First-principles data

Task: estimate the r2SCAN+rVV10 result for the reaction Cl* + SiH3Cl → H* + SiH2Cl2 on Si(100) (2×1) reconstructed surface with every dimer atom capped by one Cl (simulation cell cross-section 1.18 nm²).
Answer: interatomic distance across the newly formed H–Si bond in the relaxed product 1.49 angstrom

Q: What does r2SCAN+rVV10 give for the reaction CHO2* + H2 → HCOOH + H* at a full inhibitor layer of HCOOH (bound by HCOOH + OH* → CHO2* + H2O; 1.4 per nm²) on amorphous SiO2 with a methylated surface, used as a model of SiOCH, having 2.8 Si-CH3 and 1.4 OH per square nanometer (simulation cell cross-section 1.45 nm²) (remark: one patch of a glass that a learned potential made; the slab may have a lower form)?
A: The interatomic distance across the newly formed H–Si bond in the relaxed product is 1.47 angstrom.

Q: What does r2SCAN+rVV10 give for the reaction SiH2* → SiH* + H* (decomposition of an adsorbed fragment; the group's H moves to a surface Si atom that is bonded to its site) bridging neighbouring atoms of two dimers in one row (Ge and Ge) on otherwise clean Si(001)-(2×1) surface (periodic surface cell, 2.36 nm²) (remark: a state with two lone dangling bonds may have a lower, spin-polarized form)?
A: The interatomic distance of the newly created H-Si bond in the reaction product is 1.49 angstrom.

Task: estimate the r2SCAN+rVV10 result for the reaction C2F3O2* + H2 → CF3COOH + H* at a full inhibitor layer of CF3COOH (bound by CF3COOH + NH2* → C2O2F3* + NH3; 3.4 per nm²) on NH2/NH-terminated amorphous Si3N4 (4.3 NH2/nm², 4.3 NH/nm²) (simulation cell cross-section 1.16 nm²) (remark: its edge-sharing tetrahedra may be unusually reactive; one patch of a glass that a learned potential made; the slab has a lower form).
Answer: interatomic distance across the newly formed H–Si bond in the relaxed product 1.47 angstrom